Simulation summary

formula	symmetry	system	method	remark	result
Co₂PdTa₄Se₁₂	C2/m, #12	(201̄) slab, no spin	r2SCAN+rVV10	-	work function 5.29 eV
Ba3Ir2Ga	P4/mmm	-	DFT-r2SCAN	-	formation enthalpy -0.13 eV atom⁻¹
Ti₁₃Co₈Al₉	R3m, #160	-	DFT-r2SCAN	-	formation enthalpy -0.50 eV atom⁻¹
AgMg₂InTe₄	I4̄2m, #121	(101) slab	r2SCAN+rVV10	-	surface formation energy 0.50 J m⁻²
rock-salt ScO	-	(100) slab	RPBE	-	E_ad of H using RPBE -0.41 eV
Y2Ru2O7	Fd-3m	interstitial Mg	DFT-r2SCAN	may include the filling of a band	single-atom magnesium binding energy in the host 0.52 eV; insertion voltage for a single Mg atom 0.26 V
Cu₂ZrCl₆	P1, #1	-	DFT-HSE06	-	calculated bandgap energy 2.98 eV
Ta5NbC4	C2/m	(11-2) surface	DFT-PBEsol	-	surface formation energy 2.43 J m⁻²
TlHf₃N₂	P6₃/mmc, #194	-	DFT-r2SCAN	-	formation enthalpy -1.27 eV atom⁻¹
Ag₂CuCoO₄	P2/m, #10	-	PBE0	-	magnetic moment per atom 0.25 μ_B/atom
RbInTe₂	I4/mcm, #140	-	DFT-HSE06	-	calculated lowest direct bandgap 2.19 eV; calculated band-gap energy (incl. SOC) 1.63 eV
K₃MnV₂O₈	C2/m, #12	-	r2SCAN+U	-	G 32 GPa; Young's modulus E 80 GPa